Calculated properties

Within r2SCAN meta-GGA, cubic NaCaTlSn (space group F-43m, No. 216) (remark: doubtful: the gap is so narrow that the bands may be inverted) is found to have an average electron effective mass of 0.11 mₑ.
tetragonal TiRh$_{6}$Ga (space group P4/mmm, No. 123) was studied in PET-OMat-S (machine-learned potential), where its elastic stiffness coefficient c$_{44}$ equals 136.4 GPa, its ν$_{VRH}$ equals 0.324, its speed of sound (longitudinal, polycrystalline) equals 5.479 km s⁻¹, its polycrystalline transverse sound velocity equals 2.793 km s⁻¹ and its Debye temperature Θ$_{D}$ from the average sound velocity equals 384.7 K.
monoclinic WSn$_{3}$Se$_{8}$ (space group P2/m, No. 10) was studied in HSE06 hybrid DFT, where its theoretical band-gap energy equals 0.00 eV.
Within HSE06 hybrid DFT, tetragonal EuAgAl$_{3}$ (space group I4mm, No. 107) (remark: without LO-TO splitting) is found to have a top zone-centre optical mode of 321 cm^-1.
BaAl2HfO6 (space group R-3) was studied in revTPSS, where its optical absorption threshold at 10 per micron equals 5.568 eV, its reflectance R at λ = 589 nm equals 9.214 %, its optical constant n at 589 nm equals 1.872, its absorption index k at 589 nm equals 0.000, its optical constant n at 193 nm equals 2.239 and its absorption index k at 193 nm equals 0.743.
Ti2CoNi2Si4 (space group P-3m1) was studied in HSE06 hybrid DFT, where its N(E) within ~0.2 eV of E$_{F}$ equals 0.554 states/eV per atom, its VRH shear modulus G equals 41.88 GPa, its E$_{Hill}$ equals 116.0 GPa, its elastic stiffness coefficient c$_{11}$ equals 237.1 GPa, its elastic stiffness coefficient c$_{12}$ equals 170.0 GPa and its elastic stiffness coefficient c$_{13}$ equals 123.4 GPa.
monoclinic La$_{4}$FeCuCo$_{2}$Ge$_{8}$ (space group Cm, No. 8) was studied in r2SCAN meta-GGA, where its theoretical band-gap energy equals 0.00 eV.
C10H12P2O4 (space group P-1) was studied in r2SCAN+D4, where its directionally averaged hole effective mass (harmonic mean) equals 2.514 mₑ.